Calculated properties

InGaZnO₄ in the amorphous state, O atom (neighbours Ga at 1.90 Å (which has 3 O), In at 2.12 Å (5 O), In at 2.12 Å (5 O); 3.16 Å from the defect) at an O vacancy holding one H (charge -1; as H on metal; the missing O was bonded to 2 In and 1 Ga; nearest metals In at 1.9 Å, In at 2.5 Å, Ga at 3.1 Å, Ga at 3.7 Å and Ga at 3.8 Å) | r2SCAN (remark: not checked against measurements; a learned potential made the glass; it may ionize in a larger cell; metals trap two of the electrons, and in HSE06 such forms are almost never as stable as charge +1; without the cell's charged background, about 0.2 eV higher per unit of positive charge; with the core hole its sign may differ) | initial-state oxygen 1s core-electron binding energy minus its mean value in the film without defects: -0.19 eV | O 1s binding energy shift in the initial-state approximation, relative to the same atom without the defect: -0.31 eV
non-crystalline In–Ga–Zn oxide with [In]:[Ga]:[Zn] = 1:3:2, O atom (bonded to 2 Ga and 2 Zn; 2.86 Å from the defect) at an O vacancy (charge 0; the missing O was bonded to 3 Ga; nearest metals Ga at 1.4 Å, Ga at 1.6 Å, Ga at 3.3 Å, Zn at 3.3 Å and Zn at 3.3 Å) | r2SCAN (remark: not checked against measurements; a learned potential made the glass; with the core hole its sign may differ) | initial-state oxygen 1s core-electron binding energy minus its mean value in the film without defects: 0.29 eV | O 1s binding energy shift in the initial-state approximation, relative to the same atom without the defect: -0.32 eV